First-principles data

Task: estimate the r²SCAN result for Hf2InP (R3m).
Answer: imaginary part of the interband dielectric function at 0.5 eV 30, imaginary part of the interband dielectric function at 0.75 eV 27, imaginary part of the interband dielectric function at 1 eV 27, imaginary part of the interband dielectric function at 1.25 eV 25, imaginary part of the interband dielectric function at 1.5 eV 22 and imaginary part of the interband dielectric function at 2 eV 19

Task: estimate the r²SCAN result for the Mo-Cr compound Mo5Cr (#65).
Answer: imaginary part of the interband dielectric function at 3 eV 26 and imaginary part of the interband dielectric function at 5 eV 18

Task: estimate the r²SCAN+rVV10 result for lanthanum platinum antimonide (LaPtSb) (#194).
Answer: imaginary part of the interband dielectric function at 3 eV 12 and imaginary part of the interband dielectric function at 5 eV 8.3

Q: What does r²SCAN give for the W-Fe-Pt compound WFe2Pt (#123)?
A: The imaginary part of the interband dielectric function at 0.5 eV is 94, the imaginary part of the interband dielectric function at 0.75 eV is 76, the imaginary part of the interband dielectric function at 1 eV is 60, the imaginary part of the interband dielectric function at 1.25 eV is 50, the imaginary part of the interband dielectric function at 1.5 eV is 37 and the imaginary part of the interband dielectric function at 2 eV is 27.

Task: estimate the r²SCAN result for the Rh-Nb-In compound Rh2NbIn (#225).
Answer: imaginary part of the interband dielectric function at 0.5 eV 52, imaginary part of the interband dielectric function at 0.75 eV 43, imaginary part of the interband dielectric function at 1 eV 27, imaginary part of the interband dielectric function at 1.25 eV 20, imaginary part of the interband dielectric function at 1.5 eV 14 and imaginary part of the interband dielectric function at 2 eV 20

Task: estimate the r²SCAN result for the La-Mg-Au-Ga compound LaMgAu2Ga2 (#164).
Answer: imaginary part of the interband dielectric function at 0.5 eV 38, imaginary part of the interband dielectric function at 0.75 eV 30, imaginary part of the interband dielectric function at 1 eV 33, imaginary part of the interband dielectric function at 1.25 eV 22, imaginary part of the interband dielectric function at 1.5 eV 21 and imaginary part of the interband dielectric function at 2 eV 13

Task: estimate the r²SCAN result for Ti4Ge2CN (P-3m1).
Answer: imaginary part of the interband dielectric function at 0.5 eV 44, imaginary part of the interband dielectric function at 0.75 eV 35, imaginary part of the interband dielectric function at 1 eV 34, imaginary part of the interband dielectric function at 1.25 eV 21, imaginary part of the interband dielectric function at 1.5 eV 18 and imaginary part of the interband dielectric function at 2 eV 18

Q: What does r²SCAN give for palladium silver arsenide (Pd7AgAs2) (#139)?
A: The imaginary part of the interband dielectric function at 0.5 eV is 91, the imaginary part of the interband dielectric function at 0.75 eV is 47, the imaginary part of the interband dielectric function at 1 eV is 35, the imaginary part of the interband dielectric function at 1.25 eV is 28, the imaginary part of the interband dielectric function at 1.5 eV is 17 and the imaginary part of the interband dielectric function at 2 eV is 15.

Task: estimate the r²SCAN result for yttrium gold silicide (Y3Au7Si4) (#12).
Answer: imaginary part of the interband dielectric function at 3 eV 14 and imaginary part of the interband dielectric function at 5 eV 7.5

Task: estimate the r²SCAN result for tetragonal spinel CuRh2O4.
Answer: imaginary part of the interband dielectric function at 0.5 eV 20, imaginary part of the interband dielectric function at 0.75 eV 6.8, imaginary part of the interband dielectric function at 1 eV 5.7, imaginary part of the interband dielectric function at 1.25 eV 3.9, imaginary part of the interband dielectric function at 1.5 eV 2.0 and imaginary part of the interband dielectric function at 2 eV 5.9

Task: estimate the r²SCAN result for ZrAuZn2 (Cmcm).
Answer: imaginary part of the interband dielectric function at 3 eV 13 and imaginary part of the interband dielectric function at 5 eV 11

Task: estimate the r²SCAN result for the Ca-Au-In compound Ca2Au6In3 (#65).
Answer: imaginary part of the interband dielectric function at 3 eV 4.9 and imaginary part of the interband dielectric function at 5 eV 4.4